First-principles data

We ran HSE on cubic Mo6NiRh (Pm-3) and found that its density of states within about 0.4 eV of the Fermi level is 0.768 states/eV per atom.

We ran SCAN+rVV10 on a neutral O interstitial in CuI3 (P-1) (32-atom cell) and found that its density of states within about 0.4 eV of the Fermi level is 0.491 states/eV per atom.

When substitutional Pd on the Ni site (PdNi) (site 2 of 2) in monoclinic RuNi4Si10 (C2/m) (substitution level 1/12) is calculated with HSE03, the density of states within about 0.4 eV of the Fermi level is 0.208 states/eV per atom.

We ran HSEsol on a neutral Mg-site vacancy (VMg) (12-fold site) in MgZn2-type BaMg2 (36-atom host supercell) and found that its density of states within about 0.4 eV of the Fermi level is 0.695 states/eV per atom.

When substitutional Bi on the Sb site (BiSb) in tetragonal YGa2Sb (P4/mmm) (substitution level 1/8) is calculated with GGA-PBEsol, the density of states within about 0.4 eV of the Fermi level is 0.366 states/eV per atom.

We ran SCAN on monoclinic Ta3NbV (C2/m) and found that its density of states within about 0.4 eV of the Fermi level is 1.378 states/eV per atom.

When orthorhombic Ti6AuGa5 (Immm) is calculated with BEEF-vdW, the density of states within about 0.4 eV of the Fermi level is 0.868 states/eV per atom.

When monoclinic Pd2Bi2TeSe (P21) is calculated with GGA-PBEsol, the density of states within about 0.4 eV of the Fermi level is 0.418 states/eV per atom and the energy of mixing from PdBiSe and PdBiTe in the P213 structure is 11.19 meV/atom.

When substitutional Sn on the In site (SnIn) in tetragonal Hf2Au2In (P42/mnm) (substitution level 1/8) is calculated with HISS, the density of states within about 0.4 eV of the Fermi level is 0.406 states/eV per atom.

We ran GGA-PBEsol on Ta2Ge (I4/mcm) and found that its density of states within about 0.4 eV of the Fermi level is 0.600 states/eV per atom.

When monoclinic BaSbAsP (C2) is calculated with LAK, the density of states within about 0.4 eV of the Fermi level is 0.048 states/eV per atom.

We ran r²SCAN+SOC on substitutional W on the Sc site (WSc) (site 1 of 3) in hexagonal Sc7P3 (P63mc) (substitution level 1/28) and found that its density of states within about 0.4 eV of the Fermi level is 0.795 states/eV per atom.

When a neutral Si-on-Mg antisite in MgNiSi (P4/nmm) (48-atom cell) is calculated with HSE12s, the density of states within about 0.4 eV of the Fermi level is 0.351 states/eV per atom.

When a neutral Ir-on-Pd antisite defect (IrPd) (4-fold site) in tetragonal Ca2IrPd3Ga4 (P-4m2) (30-atom host supercell) is calculated with HSEsol, the density of states within about 0.4 eV of the Fermi level is 0.319 states/eV per atom.

We ran HSE on Cr15Sb (Cm) (middle pair) and found that its density of states within about 0.4 eV of the Fermi level is 0.564 states/eV per atom.

We ran r²SCAN on Hf substituting for Ta (next to 4 Mo and 4 Ta) in Ta7Mo (P-1) (1 in 28) and found that its density of states within about 0.4 eV of the Fermi level is 1.149 states/eV per atom.

When substitutional Ag on the Pd site (AgPd) (13-fold site) in hexagonal Pd2Bi (P-62m) (substitution level 1/18) is calculated with HSE, the density of states within about 0.4 eV of the Fermi level is 0.409 states/eV per atom.

We ran r²SCAN on monoclinic TiCu9 (C2/m) and found that its density of states within about 0.4 eV of the Fermi level is 0.402 states/eV per atom.

When substitutional Au on the Rh site (AuRh) in rhombohedral Y2Ir3Rh (R-3m) (substitution level 1/4) is calculated with HSE, the density of states within about 0.4 eV of the Fermi level is 0.506 states/eV per atom.

We ran mBEEF on cubic ScAu2Al (Fm-3m) and found that its density of states within about 0.4 eV of the Fermi level is 0.389 states/eV per atom.

When Nb substituting for Ti (site 4 of 8) in Ti8Al2C3N3 (P3m1) (4.17% Nb) is calculated with GGA-PBEsol, the density of states within about 0.4 eV of the Fermi level is 0.400 states/eV per atom.

When substitutional Sn on the Al site (SnAl) in tetragonal MgZr6Al (P4/mmm) (substitution level 1/4) is calculated with r²SCAN+SOC, the density of states within about 0.4 eV of the Fermi level is 0.892 states/eV per atom.

When a neutral C-site vacancy (VC) (next to 3 Mo and 3 W) in hexagonal W3MoC4 (P-6m2) (32-atom host supercell) is calculated with HISS, the density of states within about 0.4 eV of the Fermi level is 0.130 states/eV per atom.

When substitutional As on the S site (As(S)) (site 6 of 8) in trigonal Ta2WVS8 (P3m1) (substitution level 1/24) is calculated with r²SCAN+D3(BJ), the density of states within about 0.4 eV of the Fermi level is 0.385 states/eV per atom, the spin polarisation near the Fermi level is -19.13 %, the net spin moment of the cell is 7.194 μB and the largest spin moment on one atom is 1.018 μB.

We ran GGA-PBEsol on Pd6InSb (P-6m2) and found that its density of states within about 0.4 eV of the Fermi level is 0.469 states/eV per atom.

We ran GGA-PBEsol on orthorhombic Mg4La4Bi3SbO2 (Amm2) and found that its density of states within about 0.4 eV of the Fermi level is 0.465 states/eV per atom and its energy of mixing from Mg2La2Sb2O and Mg2La2Bi2O in the I4/mmm structure is 1.440 meV/atom.

When substitutional Ni on the Cu site (NiCu) in orthorhombic AgCuIn4 (Fmmm) (substitution level 1/4) is calculated with HSE03, the density of states within about 0.4 eV of the Fermi level is 0.347 states/eV per atom.

When B substituting for N (next to 1 Hf, 4 Nb and 1 Ti) in HfTi2NbN4 (P4mm) (1 in 16) is calculated with GGA-PBEsol, the density of states within about 0.4 eV of the Fermi level is 0.407 states/eV per atom.

When monoclinic WAl3 (C2/m) is calculated with r²SCAN, the density of states within about 0.4 eV of the Fermi level is 0.152 states/eV per atom.

When Ba substituting for Sr (18-fold site) in Sr3Ag9In2 (C2/m) (1 in 6) is calculated with GGA-PBEsol, the density of states within about 0.4 eV of the Fermi level is 0.432 states/eV per atom.

We ran SOGGA on trigonal Ni2Au3CuSn6 (P-3m1) and found that its density of states within about 0.4 eV of the Fermi level is 0.401 states/eV per atom.

When monoclinic Y2Cr2C3 (C2/m) is calculated with DFT-LDA, the density of states within about 0.4 eV of the Fermi level is 0.623 states/eV per atom.